Simulation summary

DFT (LDA) gives orthorhombic Co2RuSi6 [Immm, #71] an atomic volume of 13.1 Å³/atom. GW (G0W0@PBEsol) gives orthorhombic ordered LiTa0.5Nb0.5O3 [Amm2, #38] a calculated E_g of 5.68 eV. PBE+U gives triclinic ZnV2P4O14 [P-1, #2] a magnetic moment per atom of 0.19 Bohr magnetons per atom. DFT-PBEsol predicts that tetragonal BaCdBiF [P4/nmm, #129] (uniaxial [001] strain of +1%) has a calculated lowest direct band-gap energy E_dir of 0.174 eV. DFT-PBEsol gives K3TaNb2O9 [Cmmm] a calculated E_g of 1.67 eV. DFT-PBE gives hexagonal LaIr3Si2 [P6/mmm, #191] a DOS near E_F (about ±0.2 eV) of 0.314 states/eV per atom. DFT-PBEsol predicts that rhombohedral ScInGa2O6 [R3, #146] (R3-ordered, unlike-pair fraction 54%) has a unit cell dimension a of 5.218 Å, a lattice constant c of 13.91 Å, a D_calc of 6.001 g/cm3 and an average nearest-neighbor distance of 2.005 Å. PET-OMAD-S (machine-learned potential) gives SnSi7 [P-43m] (+1% biaxial strain in the (001) plane) (remark: without LO-TO splitting) a highest phonon wavenumber at q = 0 (without LO–TO splitting) of 472 cm^-1. DFT-PBE gives trigonal Cd2AsCl [P3m1, #156] (-2.4% biaxial strain parallel to (0001)) an atomic volume of 30.0 Å³/atom. revPBE+D3(BJ) predicts that trigonal GaAl2P3 [P3m1, #156] has an effective mass of electrons of 0.34 m_0. DFT (LDA) gives tetragonal ZrMoSe8 [P422, #89] a DOS near E_F (about ±0.2 eV) of 0.305 states/eV per atom. WC predicts that face-centered cubic Nb (remark: doubtful: the cell is unstable against strain in DFT) has a C11 of -22.20 GPa, a C12 of 272.9 GPa and a C44 of -62.77 GPa. PBE+D3(BJ) gives trigonal As2ScB3N6 [P3m1, #156] (constrained to the As2AlB3N6 lattice) a DOS near E_F (about ±0.4 eV) of 0.244 states/eV per atom. DFT (LDA) gives rhombohedral ReSTe [R3m, #160] (remark: without LO-TO splitting) a highest phonon wavenumber at q = 0 (without LO–TO splitting) of 385 cm^-1. PW91 predicts that tetragonal Rb3TaSe4 [I-42m, #121] (remark: doubtful: it includes the strain energy of another functional's geometry) has a ΔH_f of -1.10 eV atom⁻¹. DFT-PBEsol gives zinc-blende GaN (-2.4% biaxial strain parallel to (001)) a strain energy E_s of 11.33 meV/atom and a half-trace of the in-plane stress tensor (compression negative) of -6.768 GPa.